DFT results

When Co3Si in P63/mmc (-2.4% uniaxial strain along [0001]) is calculated with r2SCAN, the lowest optical phonon frequency at Γ (imaginary shown as negative) is 32.73 cm^-1. We ran PBEsol on gamma-FeSi$_2$ (+0.5% biaxial strain in the (111) plane) (remark: without LO-TO splitting) and found that its highest phonon wavenumber at q = 0 (without LO–TO splitting) is 325 cm^-1. When V2Fe in P-3m1 is calculated with r2SCAN (remark: without LO-TO splitting), the highest phonon wavenumber at q = 0 (without LO–TO splitting) is 318 cm^-1. When ZnHgMg$_2$S$_4$ in R3m is calculated with r2SCAN (remark: without LO-TO splitting), the highest phonon wavenumber at q = 0 (without LO–TO splitting) is 389 cm^-1.